DFT results

Ba₃Ge₄Ir₄ in I4̄2m, #121 | DFT (LDA) | DOS within ~0.4 eV of EF: 0.527 states/eV per atom
Nb₂S₇SeW₂ in P1, #1, Se_S× (site 5 of 7), simulation box of 24 atoms | DFT (LDA) | DOS within ~0.4 eV of EF: 0.494 states/eV per atom